1. EtSH adsorbed on fluorinated hexagonal La2O3(0001), with 15.0 F per nm², coverage 0.83 per nm², intact: r2SCAN+rVV10 (remark: one of several forms of this termination; the surface is metastable, as it has a lower form) minimum S-La distance between adsorbate S and surface La 3.11 Å